Calculated properties

With r2SCAN+rVV10, we obtain for the band of the antisymmetric In-C stretch of CH3 bonded to In (mixed with the bend of OH bonded to In and Si; one mode per cell) at the reacting site after the step O-SiMe3* + InMe3 → O-InMe2* + SiMe4 (earlier: SiMe3(NMe2) binds at O-H and loses NMe2 as HNMe2) on α-cristobalite SiO2(101) surface with 4.9 single silanol groups per nm² (1.6 nm² cell) (remark: not checked against measurements; the product may have lower forms; less sure, as it couples to atoms that were held) an IR band intensity per simulation cell (electric field along the surface normal) of 2.1 km/mol.